First-principles data

According to r2SCAN+rVV10, CuAlGeTe4 [I-4] has a magnetic moment of 0.00 μB per atom.